Calculated properties

When a near-interface H interstitial at Al2O3 on GaN(0001) (amorphous Al2O3 side of interface 2, 4.6 Å in, GaN N face (000-1), bonds to 1 O when q = +1, to 1 Al when q = -1) is calculated with TASK (remark: one site in one model; one charge is only metastable; its depth differs with its charge; the same calculation in HSE06 missed its lab check), the (+1/0) charge transition level above the VBM of GaN is 4.06 eV. When zinc-site scandium in GaInZnO4 (R3m, no. 160) is calculated with DD-RSH-CAM, the distance between Sc and its nearest neighbor O in the +1 charge state is 1.99 Å and the off-center distance of the Sc dopant, charge state +1 is 0.08 Å. We ran r²SCAN on HSE06 geometries on a defect pair of oxygen-site fluorine and a germanium vacancy defect in rutile GeO2 (charge -2, spin 1/2, about Cs symmetry, nucleus: O with 3 Ge at 1.87 to 1.92 Å, 2.65 Å from the atom with the most spin, mean of 2 alike) and found that its e²qQ/h for ¹⁷O is 7.32 MHz and its atomic spin population (Voronoi partitioning) is 0.023 electrons. We ran r2SCAN on MoSi2 (I4/mmm, no. 139) (C11b lattice, tensile axis [001], 8 GPa isotropic pressure maintained, all other σ_ij relaxed, σ and ε taken from the pressurized state) (remark: past the first instability in r2SCAN) and found that its deformation enthalpy at 12.5% elongation is 242.8 meV atom⁻¹, its deformation enthalpy at 15% elongation is 323.3 meV atom⁻¹, its deformation enthalpy at 17.5% elongation is 407.3 meV atom⁻¹, its deformation enthalpy at 20% elongation is 492.4 meV atom⁻¹, its deformation enthalpy at 22.5% elongation is 576.5 meV atom⁻¹ and its deformation enthalpy at 25% elongation is 657.9 meV atom⁻¹. We ran r²SCAN+rVV10 on thiophene adsorbed on amorphous HfO2 with 6.7 OH per nm² (coverage 0.84 per nm², intact) (remark: one small patch, and a learned potential made the glass) and found that its shortest bond from adsorbate S to surface Hf is 3.23 Å. We ran rev-vdW-DF2//r²SCAN+rVV10 on the reaction O-H* + Ru(tmm)(CO)3 → O-Ru(CO)3(tmm·H)* (Ru(tmm)(CO)3 = tricarbonyl(trimethylenemethane)ruthenium) at a full inhibitor layer of benzoic acid (bound by PhCOOH + OH* → C7H5O2* + H2O; 0.7 per nm²) on methylated amorphous SiO2 as a model for SiOCH, with 2.8 Si–CH3 nm⁻² and 1.4 OH nm⁻² (1.45 nm² periodic slab model) (remark: not checked against measurements; one patch of a glass that a learned potential made; the slab may have a lower form) and found that its transition-state energy relative to the separated reactants is 1.34 eV, its E_a from the adsorbed state is 1.89 eV, its transition-state destabilization by the inhibitor (positive if raised), inhibited minus uninhibited surface at their respective best sites is 0.88 eV and its ΔE_r for forming the adsorbed products from the non-interacting reactants is 0.51 eV. We ran r²SCAN + T-matrix and Boltzmann transport on Au on C's site in 3C-SiC (F-43m) (charge +3, no free-carrier scattering) (remark: this method missed its lab check on dopants that give free carriers; the defect's scattering is probably a little low; rough, as it's largely extrapolated to long waves) and found that its κ_lat(300 K) at a defect concentration of 1×10²¹ cm⁻³ is 38.2 W m⁻¹ K⁻¹. When Ta6S (P-1, no. 2) (r2SCAN-relaxed structure, a < c < b) is calculated with r²SCAN with spin–orbit coupling + Boltzmann transport with a constant relaxation time (remark: the same calculation in r2SCAN missed its lab check on Hall coefficients for a constant mean free path; the mean Hall coefficient's sign depends on the scattering that is assumed), the orientation-averaged normal Hall coefficient at 295 K (low field, negative for n-type conduction) is -6.67 ×10⁻¹⁰ m³/C. We ran rev-vdW-DF2 on the reaction MoH2(Cp)* → MoH(Cp)* + H* on Mo(111) (remark: this method puts whole depositions too far uphill) and found that its surface reaction energy ΔE, each adsorbate in its own cell is -0.12 eV. We ran transition-state theory on optB88-vdW//r²SCAN+rVV10 on the reaction N-H* + MoCl5 → N-MoCl4* + HCl on AlN(0001) with 3/4 ML NH2 and 1/4 ML NH3 on the top-layer Al atoms (supercell area 1.00 nm², p_gas = 10 Pa) (remark: r2SCAN+rVV10 missed its lab check on sticking probabilities; a lower path may exist; a proton moves first, over the path's highest saddle; includes a surface proton's move; other bonds change too; the polar slab has an unscreened field) and found that its log10(net TOF / s⁻¹) at 150 °C, without competing reactions is 1.9, its log10(net TOF / s⁻¹) at 250 °C, without competing reactions is 1.3, its log10(net TOF / s⁻¹) at 350 °C, without competing reactions is 0.9 and its log10(net TOF / s⁻¹) at 450 °C, without competing reactions is 0.6. We ran r²SCAN+rVV10 on a regular Hf-O bond near the interface of orthorhombic Hf0.5Zr0.5O2(100) on amorphous SiO2 (0.2 Å into the orthorhombic Hf0.5Zr0.5O2 from interface 1, total charge 0, reaction: Hf-O + H2 → Hf-H + H-O) (remark: one path at one site in one model; not checked against measurements) and found that its initial-state energy relative to the isolated neutral site and gas-phase H2 is -0.16 eV, its TS energy referenced to the separated reactants, neutral site and gas-phase H2 is 2.29 eV and its formation energy of the final state from the neutral site and gas-phase H2 is 0.38 eV. We ran rev-vdW-DF2 with HSE06 band edges on interstitial Ru in α-As2Te3 (C2/m) (with the pure elements as reservoirs) (remark: a lower state may be missing; not checked against measurements) and found that its defect formation energy E^f for a mid-gap Fermi level is 0.75 eV and its ground-state defect charge for E_F − E_V = E_g/2 is 2 e. When the C6H6 adsorbate on Ru(10-15) is calculated with r²SCAN+rVV10//rev-vdW-DF2 (remark: the same calculation in rev-vdW-DF2 missed its lab check on binding energies), the adsorption free energy in the harmonic approximation at 200 °C and 10 Pa is -1.69 eV, the adsorption free energy in the harmonic approximation at 300 °C and 10 Pa is -1.44 eV and the adsorption free energy in the harmonic approximation at 400 °C and 10 Pa is -1.20 eV. When the reaction Rh(EtCp)(cod)* → Rh(cyclo[CH2CH2CHCHCH2CHCHCH])(EtCp)* + H* on Rh(111) (cod: 1,5-cyclooctadiene) is calculated with harmonic transition-state theory on optB88-vdW//rev-vdW-DF2 (remark: the same calculation in rev-vdW-DF2 missed its lab check on barriers), the log10 of the forward rate coefficient in s⁻¹ at 200 °C is 7.0, the log10 of the forward rate coefficient in s⁻¹ at 300 °C is 8.0, the log10 of the forward rate coefficient in s⁻¹ at 400 °C is 8.7, the log10 of the reverse reaction rate per site in s⁻¹ at unit coverages and 300 °C is -6.4 and the log10 of the reactive sticking probability at 300 °C is 0.0. When the band of the O-H stretch of weakly hydrogen-bonded OH bonded to three In (the higher in wavenumber of 2 such; one mode per cell) at the reacting site after the step O-H* + HfCl4 → O-HfCl3* + HCl on In2O3(111) (bixbyite, hydroxylated, 3.4 bridging OH/nm²) (slab model with a cell area of 1.8 nm²) is calculated with PBEsol (remark: not checked against measurements; the product may have lower forms), the absolute IR intensity A per cell (E-field perpendicular to the surface) is 140 km/mol. We ran r²SCAN+rVV10 on a free-standing (010) slab of polar orthorhombic (Pca21) Hf0.5Zr0.5O2 with 6 cation layers (polarization along c, alternating Hf/Zr cation planes, biaxially strained by -1.5%, bare surfaces) (remark: not checked against measurements) and found that its d_1,2 (cation layers numbered from the surface, mean of both surfaces) is 2.309 Å, its d_2,3 (cation layers numbered from the surface, mean of both surfaces) is 2.726 Å and its d_3,4 (cation layers numbered from the surface, mean of both surfaces) is 2.361 Å. When the gas-phase ion-pair formation e⁻ + TeMe(NCO) → Te(NCO)⁻ + CH3⁺ + e⁻ is calculated with r²SCAN-D4//ωB97X-D3(BJ) (remark: not checked against measurements), the thermochemical threshold E_th(0 K) is 9.87 eV. We ran rev-vdW-DF2//r²SCAN+rVV10 on the reaction HF(g) → F(surface) + 1/2 H2(g) on initially bare Si0.5Ge0.5(100), with buckled dimers (p(2×2)), after adsorbing 9.8 F per nm² (in-plane supercell area: 1.23 nm2) (remark: r2SCAN+rVV10 missed its lab check on metals; a rebuilt layer, which a real surface needn't reach; one random arrangement of the alloy) and found that its average reaction energy from zero to this coverage is -1.55 eV. When Co* on Si-terminated CoSi2(111) with Cl preadsorbed at a coverage of 8.1 nm⁻² (periodic surface cell of 1.12 square nanometres) is calculated with RPBE//rev-vdW-DF2 (remark: the same calculation in rev-vdW-DF2 missed its lab check on clean surfaces; the surface itself rearranges), the formation energy relative to Co(s) is 0.30 eV and the adsorption energy difference from the bare surface (positive if weaker) is 0.68 eV. When an O atom (bonded to 2 In and 1 Zn; 2.81 Å from the defect) at interstitial H (charge +1; as a hydroxyl; nearest metals Zn at 2.4 Å, In at 2.7 Å, In at 2.9 Å, In at 2.9 Å and In at 2.9 Å) in amorphous oxide with a metal composition of In:Ga:Zn = 5:1:3 is calculated with LAK on r²SCAN geometries (remark: such values missed their lab check; a learned potential made the glass; includes a lasting rearrangement of the glass), the nuclear quadrupole coupling constant C_Q of ¹⁷O is 3.38 MHz. When an H atom (neighbours Zn at 1.70 Å (which has 3 O), Zn at 1.71 Å (3 O); nearest O at 2.87 and 2.87 Å) at an O vacancy holding one H (charge +1; as H on metal; the missing O was bonded to 1 Ga and 3 Zn; nearest metals Zn at 1.7 Å, Zn at 1.9 Å, Zn at 2.1 Å, Ga at 2.7 Å and In at 3.5 Å) in amorphous oxide with a metal composition of In:Ga:Zn = 1:2:1 is calculated with LAK on r²SCAN geometries (remark: such values missed their lab check, which had only other elements; a learned potential made the glass), the nuclear quadrupole coupling constant C_Q of ²H is 0.050 MHz and the quadrupolar asymmetry is 0.71. When PCl3 on the Si(100)-(2×1):H surface, one H on every dimer atom (molecularly adsorbed at 0.85 per nm²) is calculated with r²SCAN+rVV10 (remark: not checked against measurements; at best metastable, as a reacted form is lower in r2SCAN+rVV10), the adsorption energy E_ads (negative = exothermic) is -0.32 eV. We ran rev-vdW-DF2 on the reaction cyclo[CH(SiCl2)CHCHCHCH]* → (Cp)* + SiCl2* on Si-terminated IrSi(011) (axes b < a < c) and found that its Si-C separation at the saddle point for the dissociating bond is 2.56 Å, its magnitude of the TS imaginary frequency with the slab atoms held fixed is 322 cm⁻¹, its net QTAIM charge on the adsorbate in the transition state is -0.41 e and its ZPE(TS) − ZPE(reactant state) is -0.07 eV. We ran LDA on Pca2₁ HfO2 with 6.25% Lu on cation sites, compensated by vacancies on 1.56% of O sites (zero stress, single Hf30Lu2O63 SQS, lowest-energy unconstrained switching path found, 32 f.u. reversed) (remark: not checked against measurements) and found that its transition-state energy for polarization switching, relative to the initial polar state is 52.0 meV per formula unit.